DFT results

| crystal | symmetry | case | functional | remark | result |
|---|---|---|---|---|---|
| sinoite (Si2N2O) | - | P–P defect pair (P(Si)–P(Si)), most favourable atomic arrangement for each defect charge | DD-r2SCAN | the pair may not be bound; not checked against measurements | lowest principal value of the elastic dipole (positive if it expands the crystal) (charge +2, Fermi level at the valence band top) -18.1 eV; middle principal value of the elastic dipole (positive if it expands the crystal) (charge +2, Fermi level at the valence band top) -14.8 eV; highest principal value of the elastic dipole (positive if it expands the crystal) (charge +2, Fermi level at the valence band top) -11.3 eV |
| ordered Hf0.5Zr0.5O2 | #7 | Sc–C defect pair (Sc(Hf)–C(O)), chemically ordered alloy, most stable configuration at every charge state | DD-r2SCAN | not checked against measurements | lowest principal value of the elastic dipole (positive if it expands the crystal) (charge -1, Fermi level at the valence band top) -1.9 eV; middle principal value of the elastic dipole (positive if it expands the crystal) (charge -1, Fermi level at the valence band top) 15.6 eV; highest principal value of the elastic dipole (positive if it expands the crystal) (charge -1, Fermi level at the valence band top) 17.5 eV |
| wurtzite GaN | P63mc | As on N's site next to P on N's site, in its lowest form at each charge | DD-r2SCAN | not checked against measurements | lowest principal value of the elastic dipole (positive if it expands the crystal) (charge +1, Fermi level at the valence band top) 30.5 eV; middle principal value of the elastic dipole (positive if it expands the crystal) (charge +1, Fermi level at the valence band top) 43.6 eV; highest principal value of the elastic dipole (positive if it expands the crystal) (charge +1, Fermi level at the valence band top) 44.0 eV |
| alpha-Al2O3 | #167 | F–C defect pair (F(O)–C(O)), most favourable atomic arrangement for each defect charge | DD-r2SCAN | the spin is unsure; the supercell may bias an open shell's anisotropy; not checked against measurements | lowest principal value of the elastic dipole (positive if it expands the crystal) (charge +1, Fermi level at the valence band top) 4.8 eV; middle principal value of the elastic dipole (positive if it expands the crystal) (charge +1, Fermi level at the valence band top) 7.1 eV; highest principal value of the elastic dipole (positive if it expands the crystal) (charge +1, Fermi level at the valence band top) 22.5 eV |
| monoclinic ZrO2 | P21/c | Ge on Zr's site next to Si on Zr's site, in its lowest form at each charge | HSE06 | not checked against measurements | lowest principal value of the elastic dipole (positive if it expands the crystal) (charge -2, Fermi level at the valence band top) 7.6 eV; middle principal value of the elastic dipole (positive if it expands the crystal) (charge -2, Fermi level at the valence band top) 15.5 eV; highest principal value of the elastic dipole (positive if it expands the crystal) (charge -2, Fermi level at the valence band top) 21.3 eV |
| monoclinic HfO2 | - | Cu–Sr defect pair (Cu(i)–Sr(Hf)), most favourable atomic arrangement for each defect charge | DD-r2SCAN | not checked against measurements | lowest principal value of the elastic dipole (positive if it expands the crystal) (charge +1, Fermi level at the valence band top) 19.2 eV; middle principal value of the elastic dipole (positive if it expands the crystal) (charge +1, Fermi level at the valence band top) 24.6 eV; highest principal value of the elastic dipole (positive if it expands the crystal) (charge +1, Fermi level at the valence band top) 35.2 eV |
| 4H-SiC | - | C–S defect pair (C(i)–S(C)), most favourable atomic arrangement for each defect charge | DD-r2SCAN | not checked against measurements | lowest principal value of the elastic dipole (positive if it expands the crystal) (charge +1, Fermi level at the valence band top) 12.5 eV; middle principal value of the elastic dipole (positive if it expands the crystal) (charge +1, Fermi level at the valence band top) 25.5 eV; highest principal value of the elastic dipole (positive if it expands the crystal) (charge +1, Fermi level at the valence band top) 54.5 eV |
| beta-Ga2O3 | - | Cl–Be defect pair (Cl(O)–Be(Ga)), most favourable atomic arrangement for each defect charge | r²SCAN | the spin is unsure; not checked against measurements | lowest principal value of the elastic dipole (positive if it expands the crystal) (charge +2, Fermi level at the valence band top) -6.0 eV; middle principal value of the elastic dipole (positive if it expands the crystal) (charge +2, Fermi level at the valence band top) 4.9 eV; highest principal value of the elastic dipole (positive if it expands the crystal) (charge +2, Fermi level at the valence band top) 14.9 eV |